With HSE06-D3(BJ)//r²SCAN+rVV10, we obtain for the reaction SiH3* → SiH2* + H* (decomposition of an adsorbed fragment; the group's H moves to a surface Al atom that is two bonds from its site, and its Si atom bonds to a surface As atom that is three or more bonds from its site) at two bonded surface atoms (Al-SiH3 and As-H) on otherwise bare AlAs(110) surface (1.36 nm² cell) (remark: r2SCAN+rVV10 missed its lab check on barriers) an activation barrier of 0.86 eV and a reverse barrier of 0.85 eV.
Calculations on the reaction N-H* + N-Sn(NMe2)3* → (N)2Sn(NMe2)2* + HNMe2 (later ligand exchange; following N-H* + Sn(NMe2)4 → N-Sn(NMe2)3* + HNMe2; the grafted Sn is bonded to one NH of the surface) on β-Si3N4(0001) with 6.0 NH2 and 6.0 NH per nm² (1.50 nm² cell) with RPBE//r²SCAN+rVV10 (remark: r2SCAN+rVV10 missed its lab check on barriers; may be largely strain) yield an activation barrier of 1.32 eV and a reverse barrier (from the adsorbed products) of 1.06 eV.
Calculations on the ligand transfer F* + Sn(acac)2 → acac* + SnF(acac), which hands acac to the added Hf atom (originally bonded to 6 F) on HfF4(100) with a single HfF4 unit added (1.52 nm² cell) with ωB97M-V//r²SCAN+rVV10 (remark: r2SCAN+rVV10 missed its lab check on barriers; a lower path may exist) yield an activation barrier (from the adsorbed state) of 0.11 eV, a transition-state energy (relative to the separated reactants) of -1.65 eV and a reverse barrier (from the adsorbed products) of 0.95 eV.
With RPBE//r²SCAN+rVV10, we obtain for the etch step (*O)3Si(OH) + H2O(g) → (*O)2Si(OH)2 + *OH (H2O breaking the Si-O back bond) on α-quartz SiO2 (10-10) slab, vicinal silanol coverage 7.6 nm⁻² (1.31 nm² cell) (remark: r2SCAN+rVV10 missed its lab check on barriers) an activation barrier (from the adsorbed state) of 2.32 eV, a transition-state energy (relative to the separated reactants) of 2.05 eV and a reverse barrier of 1.57 eV.